PBEsol gives V$_2$O$_5$ (I4/mmm) (remark: doubtful: the gap is so narrow that the bands may be inverted) a m$_h$* (harmonic average over directions) of 1.811 m₀.

SevenNet-l3i5 (machine-learned potential) predicts that TiFeN (P4/nmm) has a bulk modulus B$_0$ of 189 GPa.

PBEsol gives Ag2AuSb4 (C2/m) a lowest zone-centre optic mode frequency (negative when imaginary) of 35.62 cm⁻¹.

HSE06 predicts that AgRu$_2$Al$_3$In (Amm2) has a theoretical energy band gap of 0.00 eV.

OFR2 gives CoFe$_2$Ni$_5$ (Cmmm) a DOS within ~0.2 eV of E$_F$ of 0.671 states/eV per atom, a spin polarization near the Fermi level of -54.71 % and a largest local magnetic moment (spin contribution) of 2.833 μB.

PBEsol predicts that MgYCu$_4$ (F$\bar{4}$3m) has a ν (Hill average) of 0.295, a longitudinal sound speed in the polycrystalline material of 5.025 km/s, a polycrystalline transverse sound velocity of 2.709 km/s and a Debye temperature derived from elastic moduli of 364.3 K.

r2SCAN predicts that TaW$_7$ (C2/m) (-1.6% uniaxial deformation along [100]) has a mean atomic volume of 16.0 Å3/atom.

rMGGAC predicts that C44H34N2S6 (P-1) (remark: doubtful: the gap is so narrow that the bands may be inverted) has a m$_h$* (harmonic average over directions) of 0.274 m₀.

MACE-MPA-0 (machine-learned potential) predicts that KPdF$_6$ (R$\bar{3}$m) (-2.4% uniaxial deformation along [1$\bar{1}$00]) has a mean atomic volume of 17.5 Å3/atom.

PBEsol gives WPt$_2$Co (Cmcm) a DOS within ~0.2 eV of E$_F$ of 0.892 states/eV per atom, a spin polarization near the Fermi level of -35.95 % and a largest local magnetic moment (spin contribution) of 0.433 μB.

r2SCAN predicts that Cd$_4$Pb$_3$S$_6$Se (R3m) (lattice fixed to that of Cd$_4$Hg$_3$S$_6$Se) has a m$_h$* (harmonic average over directions) of 1.262 m₀.

OFR2 predicts that CsCrSe$_2$ (R$\bar{3}$m) has a mean atomic volume of 25.4 Å3/atom.